HSE06-D3//r²SCAN+rVV10 predicts that WF6 adsorbed on fluorinated bixbyite In2O3(111), with 3.4 bridging F per nm² (coverage 0.56 per nm², reacted: split into WF5 (on In and O) and F (on In), 1 W-F bond opened) (remark: not checked against measurements; other products may be lower) has an energy change on reactive adsorption of the gas-phase molecule (negative if exothermic) of -2.11 eV. LC-ωPBE-D3(BJ)/SMD//B3LYP-D4 predicts that the aqueous cleavage of the Si-O bond of Si(OH)3-OGe(OH)3 (a cluster model of SiGe's oxide) by HF with H3O⁺ (3 further explicit waters, etchant at 1 mol/L, its parts already together, associative path) (remark: this method missed its lab check; in ωB97M-V/SMD it lies below a neighboring minimum, so is no barrier from that side) has a Gibbs energy ΔG of transition state 2 (transfer of hydrogen) relative to the infinitely separated reactants at 25 °C of 28.0 kJ/mol. rev-vdW-DF2 predicts that the reaction cymene* → cyclo[C(C(CH3)2)CHCHC(CH3)CHCH]* + H* on Ru(10-11) (cymene: p-cymene) has a C–H distance in the transition state, breaking bond of 1.43 Å, an abs(ν_imag) at the TS, rigid slab of 627 cm-1, a net adsorbate charge at the transition state from Bader analysis of -0.53 e and a ΔE_ZPE‡ for the forward reaction of -0.12 eV. r2SCAN predicts that one Cl atom replacing one O atom in amorphous In-Ga-Zn oxide (In:Ga:Zn atomic ratio 4:2:3) (charge -1, as a chloride ion, with two electrons trapped near it, with Cl bonded to Zn at 2.56 Å, In at 2.58 Å, Zn at 2.82 Å) (remark: a learned potential made the glass; the ion has left its site, so it's more like an interstitial near a neutral vacancy; in a larger cell the conduction band may take its electrons) has an ω_max of the defect (harmonic, host fixed) of 223 cm-1 and a Bader charge q_Bader of that Cl of -0.70 e. r2SCAN predicts that a Ga atom (bonded to 4 O; 3.71 Å from the defect) at an O vacancy holding two H (charge +2; as one H on metal and a hydroxyl; the missing O was bonded to 3 In and 1 Ga; nearest metals In at 2.1 Å, In at 2.2 Å, Ga at 2.3 Å, In at 2.4 Å and Ga at 3.4 Å) in amorphous InGaZnO4 (remark: such values missed their lab check; a learned potential made the glass) has a ⁷¹Ga C_Q of -18.9 MHz and an electric-field-gradient (EFG) asymmetry η of 0.41. CCSD(T)//ωB97X-D3(BJ) gives gaseous PH2(OH) (name: hydroxyphosphine) (remark: not checked against measurements) an ionization energy without geometry relaxation of 10.03 eV and a first adiabatic ionization energy of 9.20 eV. HISS gives one Cl atom replacing one O atom in amorphous In-Ga-Zn oxide (In:Ga:Zn atomic ratio 2:1:2) (average over sites, Fermi energy at the conduction band bottom, with respect to ½Cl₂ and ½O₂) (remark: a learned potential made the glass; not checked against measurements) an energy of formation for charge state +1 of 2.40 eV. r²SCAN+rVV10 on rescaled PBEsol geometries gives the (223) surface of NiSi₂ (nickel disilicide) (fluorite-type, no reconstruction, stepped surface with (111) terraces ending in a full Si-Ni-Si layer, edge termination ranked second in stability by PBEsol at the midpoint of the chemical potential range, minimum coordination number 5 (on Si), 1 extra Si atom per period with respect to the crystal and its terraces) (remark: not checked against measurements) a surface formation energy (chemical potentials midway between the pure elements' limits) of 1.6 J m-2. PBEsol gives the band of the bend of OH bonded to Si (mixed with the Si-O stretch of OH bonded to Si; motion of the slab's own bonds; the higher in wavenumber of 2 such; one mode per cell) at the reacting site before the step O-H* + Si(nPr)Cl3 → O-Si(nPr)Cl2* + HCl on amorphous SiO₂ slab bearing 4.1 OH per square nanometer of surface (slab model with a cell area of 1.5 nm²) (remark: not checked against measurements; one small patch, and a learned potential made the glass; less sure, as it couples to atoms that were held; rough, from few k-points) an integrated IR absorption intensity per cell, summed over both in-plane polarisations of 280 km/mol. transition-state theory on ωB97M-V//r²SCAN+rVV10 predicts that the reaction N-H* + GeCl4 → N-GeCl3* + HCl on amorphous Si₃N₄ with 4.3×10¹⁴ cm⁻² NH₂ and 4.3×10¹⁴ cm⁻² NH (1.16 nm² supercell, gas pressure 10 Pa) (remark: r2SCAN+rVV10 missed its lab check on sticking probabilities; includes a surface proton's move; its edge-sharing tetrahedra may be unusually reactive; one patch of a glass that a learned potential made; the adsorbed by-product has given its proton to another atom; the slab has a lower form) has a log10 of the net turnover frequency in s⁻¹ at 150 °C, neglecting competing reactions of 1.5, a log10 of the net turnover frequency in s⁻¹ at 250 °C, neglecting competing reactions of 1.1, a log10 of the net turnover frequency in s⁻¹ at 350 °C, neglecting competing reactions of 0.7 and a log10 of the net turnover frequency in s⁻¹ at 450 °C, neglecting competing reactions of 0.5. optB88-vdW//rev-vdW-DF2 predicts that the elementary step CHC* + * → C2* + H* on Cu(111) (remark: the same calculation in rev-vdW-DF2 missed its lab check) has an activation energy (Ea) relative to the adsorbed reactant state of 1.50 eV. HSE06 on r²SCAN geometries predicts that an In atom (bonded to 4 O; to 5 O without the defect; 2.62 Å from the defect) at an O vacancy holding two H (charge +2; as one H on metal and a hydroxyl; the missing O was bonded to 2 In and 1 Zn; nearest metals In at 1.9 Å, Zn at 2.3 Å, In at 2.6 Å, Ga at 2.9 Å and Ga at 3.3 Å) in amorphous In-Ga-Zn oxide (In:Ga:Zn = 3:2:1) (remark: such values missed their lab check, which had only other elements; a learned potential made the glass) has a ¹¹⁵In quadrupole coupling C_Q (eQV_zz/h) of 216 MHz.